DFT results

Crystal; Space group; Case; Functional; V/N [Å^3/atom]
WMo3S6Se2; Cm; at 1.5 GPa; PET-OMat-S+D3(BJ) (machine-learned potential); 17.6
Hf2TaNbN4; P-6m2; -; GGA-PBEsol; 10.9